At the DFT-PBEsol level, Li₂BaI₄ (#12) (remark: doubtful: two programs disagree under PBEsol) shows an electron effective mass m* of 0.66 m0.
At the DFT-PBEsol level, BeCdHgSe₃ (#8) shows an electron effective mass m* of 0.07 m0.